When a native oxygen interstitial neighboring hafnium on the aluminum site in α-aluminium oxide (charge 0, spin 1/2, about C1 symmetry, nucleus: Al with 6 O at 1.84 to 2.00 Å, 1.84 Å from the atom with the most spin) is calculated with DD-PBE0 on HSE06 geometries (remark: this charge is never the stable one; the isotropic part lacks core polarization), the a_iso(²⁷Al) is -17.1 MHz and the ²⁷Al dipolar hyperfine coupling b (A∥ = a_iso + 2b) is 0.99 MHz.
When nitrogen on the oxygen site neighboring aluminum on the hafnium site in ferroelectric orthorhombic hafnium dioxide (charge -1, spin 1/2, on the O site with 3 Hf at a mean 2.10 Å, about C1 symmetry, nucleus: Al with 5 O at 1.92 to 2.09 Å and 1 N at 1.97 Å, part of the defect, 1.97 Å from the atom with the most spin) is calculated with DD-PBE0 on HSE06 geometries (remark: the electron may be partly the host's own; the isotropic part lacks core polarization), the a_iso(²⁷Al) is -36.6 MHz and the ²⁷Al dipolar hyperfine coupling b (A∥ = a_iso + 2b) is 0.86 MHz.
When a vacancy on the nitrogen sublattice neighboring zirconium on the aluminum site in 2H-aluminium nitride (charge +1, spin 1/2, about Cs symmetry, nucleus: Al with 4 N at 1.89 to 1.90 Å, 3.19 Å from the atom with the most spin) is calculated with DD-PBE0 on HSE06 geometries (remark: the isotropic part lacks core polarization), the a_iso(²⁷Al) is 10.5 MHz and the ²⁷Al dipolar hyperfine coupling b (A∥ = a_iso + 2b) is 0.90 MHz.
We ran HSE06 hybrid DFT on hafnium on the germanium site neighboring aluminum on the germanium site in α-quartz germanium oxide (charge 0, spin 1/2, about C1 symmetry, nucleus: Al with 4 O at 1.71 to 1.81 Å, part of the defect, 1.81 Å from the atom with the most spin) (remark: HSE06, which gave the structure, may spread the hole too far; the isotropic part lacks core polarization) and found that its a_iso(²⁷Al) is -29.4 MHz and its ²⁷Al dipolar hyperfine coupling b (A∥ = a_iso + 2b) is 0.73 MHz.